First-principles data

DD-RSH-CAM gives yttrium-site zinc (ZnY) in YAl3N4 [Cm] (ordered alloy) (remark: a further charge may be stable; this method missed its lab check) a maximum stable charge state of 1 e and a minimum stable charge state of -1 e. r2SCAN with HSE06 band edges gives magnesium-site boron (BMg) in rock-salt MgO (remark: this method missed its lab check) a maximum stable charge state of 1 e and a minimum stable charge state of -1 e.